| crystal | symmetry | functional | calculated smallest direct gap [eV] |
|---|---|---|---|
| cubic Cs$_{2}$BaSiO$_{4}$ | P2$_{1}$3, cubic | DFT-HSE06 | 5.58 |